When γ-MnS [P63mc] is calculated with PBEsol (remark: not the ground state), the electronic DOS in a window of about ±0.2 eV centered on the Fermi energy is 0.477 states/eV per atom, the Fermi-surface average of v_F is 1.772 10⁵ m/s, the spin polarisation in the vicinity of the Fermi level is -48.92 %, the largest atomic spin magnetic moment is 4.280 Bohr magnetons, the spin-orbit-induced magnetic anisotropy energy (positive for an easy axis) is -0.009 meV/atom and the K_u is -0.067 MJ/m³. When it is measured, the ordered moment is 5 μB (wurtzite, for Mn).

We ran PET-OMat-S (machine-learned potential) on Cd2Sn2SSeTe2 [R3m] and found that its volume per atom is 27 Å³/atom.

When CBr3F3Ge [C2/m] is calculated with r2SCAN+D3(BJ), the harmonic average of the effective mass of holes over crystal directions is 1.982 m_0.

We ran mBEEF on AgHg2GaTe4 [I-42m] (-2.25% biaxial strain in the (001) plane, other dimensions held) and found that its strain energy E_s is 9.837 meV/atom and its mean in-plane stress σ_∥ (positive = tensile) is -2.301 GPa.

We ran HSE06 on InGeSb [Cm] and found that its computed bandgap is 0.0 eV.

We ran r2SCAN on Cu2SnSiF12 [P-1] and found that its largest atomic spin magnetic moment is 0.826 Bohr magnetons.

When FeGaI6 [Cm] (at 2 GPa) is calculated with rev-vdW-DF2, the largest atomic spin magnetic moment is 3.418 Bohr magnetons.

We ran PBEsol on BaAgCuBi2 [P4/nmm] and found that its electronic DOS in a window of about ±0.2 eV centered on the Fermi energy is 0.377 states/eV per atom.

When urea phase IV (CH4N2O) is calculated with rVV10, the volume per atom is 8 Å³/atom.

We ran rVV10 on InBiSe2 [R3m] (+1.5% uniaxial strain along [1-100], other dimensions held) and found that its harmonic average of the effective mass of holes over crystal directions is 0.143 m_0, its strain energy E_s is 1.146 meV/atom and its axial stress under uniaxial loading (tensile positive) is 0.793 GPa.

We ran r2SCAN on V5Ir [Cmmm] (+3% biaxial strain in the (100) plane, other dimensions held) and found that its electronic DOS in a window of about ±0.2 eV centered on the Fermi energy is 0.854 states/eV per atom and its mean in-plane stress σ_∥ (positive = tensile) is 13.22 GPa.

When UIrSi [Pnma] (+1.5% biaxial strain in the (001) plane, other dimensions held) is calculated with r2SCAN, the electronic DOS in a window of about ±0.4 eV centered on the Fermi energy is 0.989 states/eV per atom, the spin polarisation in the vicinity of the Fermi level is 31.27 % and the largest atomic spin magnetic moment is 1.933 Bohr magnetons.